Crystal	Case	Method	Remark	Log10 of the rate constant in s⁻¹ (200 °C)	Log10 of the rate constant in s⁻¹ (300 °C)	Log10 of the rate constant in s⁻¹ (400 °C)
P out-diffusion at Si-terminated IrSi(011)	axes b < a < c, 1.3 P atoms/nm², from its most stable site up to 2.15 Å deep to that on the surface	rev-vdW-DF2 + harmonic transition-state theory	not checked against measurements; a host atom moved far off its site; metastable, as a structure with a displaced host atom lies over 1 eV lower; a lower route may have been missed; the saddle leads to a state with a displaced host atom	10.6	11.0	11.3
outward hopping of atomic N at the Mo(100) facet	1.3 N atoms/nm², from its most stable site up to 2.15 Å deep to that on the surface	rev-vdW-DF2 + harmonic transition-state theory	this method missed its lab check; run without spin, though it may be magnetic	-7.7	-4.1	-1.6
outward hopping of atomic S at the Rh(100) facet	1.7 S atoms/nm², from its most stable site 2.15 to 4.3 Å deep to that on the surface	BEEF-vdW + harmonic transition-state theory on rescaled rev-vdW-DF2 geometries and vibrations	not checked against measurements; the saddle leads to a state with a displaced host atom	11.0	11.4	11.6
outward diffusion of nitrogen at the ferromagnetic Ni(111) surface	the most weakly bound atom of an adsorbed layer of 4.2 N atoms/nm² (2 per cell), with the others left on the surface, from its most stable site up to 2.15 Å deep to that on the surface	rev-vdW-DF2 + harmonic transition-state theory	not checked against measurements; the saddle leads to a state with another adatom moved	8.2	9.1	9.7